compound	symmetry	case	theory	remark	result
trigonal AlGa5N3As3 (10-10)	P31m	5.3 Å slab	DFT-r2SCAN	-	electron affinity χ 4.24 eV
tetragonal CdBa2H6	I4/mmm	neutral Ba on the Cd site (BaCd), 36-atom supercell, elemental reference states	PBEsol+D3(BJ)	doubtful: it includes the strain energy of another functional's geometry	formation enthalpy 0.48 eV
TiNb4C4	I4/m	(001) surface, 4.4 Å film	r²SCAN+SOC	doubtful	work function φ 3.36 eV
TaMoSi	P-62m	Sb substituting for Si (6-fold site), 1 in 9	mBEEF	doubtful: it includes the strain energy of another functional's geometry	substitutional energy 2.76 eV
trigonal GaYGe (11-20)	P3m1	6.2 Å slab	r²SCAN+D3(BJ)-ATM	doubtful: the cells may differ in a second way, such as a distortion that only some of them made, so their differences needn't come from the stated change	surface energy per unit area 1.13 J/m2
trigonal In3Pt2Ca3	P31m	Ir incorporated on the Pt sublattice (IrPt), 1 in every 6 substituted	DFT-HSE06	-	substitutional energy 1.41 eV
hexagonal ordered TiCl1.5Br1.5	P-62m	neutral vacant Ti site (VTi), periodic cell with 24 atoms	HSE06+D3(BJ)	-	calculated E_LUMO − E_HOMO 1.328 eV
rhombohedral Al3Fe8	R-3m	-	DFT-PBEsol	-	V/N 11.5 Å³/atom
monoclinic Ga2In2STe5 (010)	Cm	6.2 Å slab	HISS	doubtful: it includes the strain energy of another functional's geometry	surface energy per unit area 0.32 J/m2
tetragonal BaNa2SiSe4 (100)	I-42m	11.1 Å slab	DFT-PBEsol	-	calculated minimum direct band gap 2.210 eV
tetragonal CuAuSrSi2	I-4m2	Ni incorporated on the Cu sublattice (NiCu), 1 in every 5 substituted	DFT-HSE06	-	density of electronic states g(E) within roughly 0.4 eV on either side of the Fermi level 0.294 states/eV per atom
Cs6BiSbTe6	R3m	-	DFT-HSE06	-	density 4.481 g/cm3; mean NN distance 3.246 angstrom; a 12.48 angstrom; c lattice constant 15.61 angstrom; average distance between Sb and its 3 nearest neighbours 2.777 angstrom; average distance between Bi and its 3 nearest neighbours 2.862 angstrom
orthorhombic H2MnOCl2	Pnma	N incorporated on the O sublattice (NO), 1 in every 8 substituted	DFT-PBEsol	-	M_tot per cell 39 μB; maximum spin magnetic moment on a single atom 4.223 μB
Bi3SbTe6	P21/m	(010) surface, 8.6 Å film	DFT-HSE06	-	calculated minimum direct band gap 1.359 eV
rhombohedral Sn3Au2 (10-11)	R-3c	8.8 Å slab	HSEsol+SOC	-	density of electronic states g(E) within roughly 0.2 eV on either side of the Fermi level 0.343 states/eV per atom
Sn2Se3Te	Pmn21	sheet, 1 layer	rVV10	-	formation enthalpy -0.12 eV/atom
hexagonal ordered Hf0.5Zr0.5B2	P6/mmm	-	rev-vdW-DF2	-	density of electronic states g(E) within roughly 0.4 eV on either side of the Fermi level 0.094 states/eV per atom
tetragonal BiAu2Y2 (101)	P4/mbm	10.3 Å slab	r²SCAN+rVV10	-	work function φ 3.36 eV
rock-salt SrS	Fm-3m	(110) surface, 4.2 Å film	MS2	doubtful: it includes the strain energy of another functional's geometry	surface energy per unit area 0.76 J/m2
tetragonal Ag5La4Ca (110)	P4/mmm	10.5 Å slab	DFT-PBEsol	-	work function φ 2.86 eV
In12GaSn3	P4/mmm	-	TM	doubtful	density of electronic states g(E) within roughly 0.4 eV on either side of the Fermi level 0.516 states/eV per atom
hexagonal NiPd3 (0001)	P63/mmc	8.8 Å slab	DFT-PBEsol	-	work function φ 5.28 eV
tetragonal CoMgGe (100)	P4/nmm	9.6 Å slab	r²SCAN+rVV10	-	work function φ 4.36 eV
monoclinic HfSn2F8	C2/m	free-standing 2D crystal, 1L nanosheet	WC	doubtful: it includes the strain energy of another functional's geometry	formation enthalpy -2.99 eV/atom
orthorhombic Cd2PbTe3	Pmn21	-	DD-RSH-CAM+SOC	-	calculated widest gap in the density of states around EF 1.555 eV; calculated E_LUMO − E_HOMO 1.555 eV
monoclinic Eu2CN2Cl2 (010)	C2/m	10.3 Å slab	DFT-PBEsol	-	maximum spin magnetic moment on a single atom 6.762 μB
monoclinic Sn2CaRb2Se4	C2/m	-	PET-OMat-S (machine-learned potential)	-	bulk modulus B 20 GPa
tetragonal Nb2TaSi2 (101)	P4/mbm	12.3 Å slab	DFT-PBEsol	-	surface energy per unit area 2.73 J/m2
La2Ni2GeSi	P4mm	neutral Ni-on-Ge antisite, 24-atom cell	rev-vdW-DF2	-	density of electronic states g(E) within roughly 0.4 eV on either side of the Fermi level 0.843 states/eV per atom
Ga4PAs2Sb	P3m1	Te substituting for Sb (site 1 of 2), 1 in 6	DFT-r2SCAN	-	a 4.049 angstrom; c lattice constant 26.72 angstrom; mean distance between the dopant and its 4 nearest neighbours 2.681 angstrom; lattice volume change on a per-atom basis 0.644 %
monoclinic Al7Rh2Ru5	P2/m	Co incorporated on the Rh sublattice (CoRh), 1 in every 4 substituted	r²SCAN+rVV10	-	density of electronic states g(E) within roughly 0.4 eV on either side of the Fermi level 0.586 states/eV per atom
monoclinic Cu2Au4Ag4Mn	Cm	-	MACE-MPA-0 (machine-learned potential)	-	polycrystalline shear wave velocity 1.513 km s⁻¹; elastic-constant Debye temperature TD 198.6 K